HSE06 hybrid DFT predicts that intermetallic Nb$_2$CuAl$_3$ (10$\bar{1}$0) [P6$_3$/mmc] (4.4 Å thick) (remark: doubtful: the k-mesh, or the interpolation on it, may be too coarse) has a work function of 4.2 eV.
r2SCAN meta-GGA predicts that the (100) surface plane of tantalum tungsten carbide Ta$_4$WC$_5$ [C2/m] (9.0 Å thick) has a work function of 4.2 eV.
DFT (PBEsol) predicts that intermetallic Ti$_2$Ni$_3$ (001) [Cmcm] (6.4 Å thick) has a work function of 4.3 eV.
DFT (PBEsol) predicts that L21 ZrPd$_2$In (110) (9.2 Å thick) has a work function of 4.0 eV.